Simulation summary

crystal; symmetry; case; method; result
Co2 Pt1; Cmcm, no. 63; -1.2% uniaxial strain along [100]; PBEsol; "longest center-to-vertex distance in the Co coordination polyhedron 2.684 angstrom; mean strain normal to the load axis 0.437 %"
Co1 Ni1; Pmma, no. 51; at 20 GPa; PBEsol; "longest center-to-vertex distance in the Co coordination polyhedron 2.409 angstrom; relative volume variation -6.946 %"
Co6 Fe1 Pt7; C2/m, no. 12; +3% biaxial strain in the (001) plane; PBEsol; "longest center-to-vertex distance in the Co coordination polyhedron 2.711 angstrom; εzz (z normal to the (001) plane) -2.572 %"
Co1 Fe2 Ni3 Pt2; Pmmm, no. 47; -; r2SCAN; longest center-to-vertex distance in the Co coordination polyhedron 2.605 angstrom